{"formula": "Sc2Se3", "case": "sheet, two layers, turned 180°, Se over a deeper Se", "xc": "DFT (LDA)", "conduction band minimum below the vacuum level [eV]": 5.10}
{"formula": "Te2As2S", "case": "sheet, two layers, parallel, Te over Te", "xc": "r2SCAN+rVV10", "conduction band minimum below the vacuum level [eV]": 3.93}
{"formula": "Ge2SeTe", "case": "sheet", "xc": "HSEsol", "remark": "doubtful", "conduction band minimum below the vacuum level [eV]": 3.27}
{"formula": "Mg2Ga2S5", "case": "atomically thin sheet, 2L, θ = 180°, S atop S", "xc": "HSE06+D3", "conduction band minimum below the vacuum level [eV]": 3.60}
{"formula": "SnAt2", "case": "atomically thin sheet, 2L, parallel orientation, At eclipsing At", "xc": "r2SCAN+rVV10", "conduction band minimum below the vacuum level [eV]": 3.80}
{"formula": "PbAt2", "case": "atomically thin sheet, 2L, θ = 180°, At atop At", "xc": "hybrid DFT (HSE06)", "conduction band minimum below the vacuum level [eV]": 3.71}
{"formula": "Ga2TeSe", "case": "atomically thin sheet, bilayer, one layer rotated by 180°, Se at the hollow site", "xc": "HSEsol", "remark": "doubtful", "conduction band minimum below the vacuum level [eV]": 3.64}
{"formula": "SiP", "case": "sheet, two layers, parallel, P over P", "xc": "DFT (r2SCAN)", "conduction band minimum below the vacuum level [eV]": 4.52}
{"formula": "SrH2S2", "case": "sheet, two layers, parallel, H over Sr", "xc": "DFT (LDA)", "conduction band minimum below the vacuum level [eV]": 1.86}
{"formula": "InGaSe2", "case": "atomically thin sheet, bilayer, one layer rotated by 180°, Se at the hollow site", "xc": "HSE06+D3(BJ)", "remark": "doubtful", "conduction band minimum below the vacuum level [eV]": 3.95}
{"formula": "ZnSnO3", "case": "sheet", "xc": "HSE06+D3(BJ)", "remark": "doubtful", "conduction band minimum below the vacuum level [eV]": 5.89}
{"formula": "InGaSSe2", "case": "atomically thin sheet", "xc": "r2SCAN+D3(BJ)", "remark": "doubtful", "conduction band minimum below the vacuum level [eV]": 4.02}